When the (100) surface of AgIn2Sn2 in I4mm (13.0 Å film) is calculated with DFT (LDA), the work function is 4.31 eV.
When the (10-11) surface of Au4Zn in R-3m (7.5 Å film) is calculated with DFT-HSE06, the work function is 4.71 eV.
When the Hf2AlB6(10-10) surface in No. 191 (9.2 Å thick film) is calculated with optB88-vdW, the work function is 4.64 eV.
When the (100) surface of Mg2InBi in Pmmn (13.3 Å film) is calculated with r²SCAN+D4+SOC (remark: doubtful: the cells may differ in a second way, such as a distortion that only some of them made, so their differences needn't come from the stated change), the work function is 3.82 eV.
When the TiSiNbGe3(100) surface in No. 5 (8.6 Å thick film) is calculated with mBEEF, the work function is 4.48 eV.
When the HfZrMoZn(110) surface in No. 216 (9.3 Å thick film) is calculated with r²SCAN+SOC, the work function is 4.21 eV.
We ran TM on the BaPtGa(001) surface in No. 198 (6.8 Å thick film) and found that its work function is 2.83 eV.
When the (100) surface of TaMnPt2 in I4/mmm (7.7 Å film) is calculated with DFT-PBEsol, the work function is 4.66 eV.
When the CaMnFeSi2(100) surface in No. 119 (7.7 Å thick film) is calculated with DFT-PBEsol, the work function is 3.94 eV.
We ran BEEF-vdW on the Hf2Zr3N4(10-10) surface in No. 164 (11.1 Å thick film) and found that its work function is 3.80 eV.
We ran DFT-HSE06 on the (100) surface of SrCuZnGe2 in P4/nmm (4.3 Å film) (remark: doubtful) and found that its work function is 3.63 eV.
We ran DFT-PBEsol on the (100) surface of CaCo2B2N in I4/mmm (6.9 Å film) and found that its work function is 4.00 eV.